Q: What does r2SCAN with HSE06 band edges give for interstitial O in BaAl4O7 (Pnma) (remark: further charges may be stable)?
A: The unpaired electrons (charge +1) is 1, the unpaired electrons (charge 0) is 0.00, the unpaired electrons (charge -1) is 1 and the unpaired electrons (charge -2) is 0.00.